{"compound": "a 6-atom Zn cluster on Si(111), with one H on each top Si atom", "system": "lowest form found, unreacted with the surface", "method": "rev-vdW-DF2", "remark": "the same calculation in r2SCAN+rVV10 missed its lab check; a larger cell may hold a lower, longer shape; rests on an intact structure that is metastable against reacting with the surface", "average adatom–adatom binding energy per atom of the cluster, isolated-adatom reference (positive = attractive) [eV]": 0.16, "E_detach (one atom to an isolated adatom) [eV]": 0.24, "E/atom above the bulk metal [eV]": 0.84, "Eb/n relative to isolated gas-phase atoms (positive = bound) [eV]": 0.27, "binding energy relative to separate adsorbed clusters of 4 and 2 atoms (positive if bound) [eV]": 0.35, "binding energy relative to separate adsorbed clusters of 3 and 3 atoms (positive if bound) [eV]": 0.42}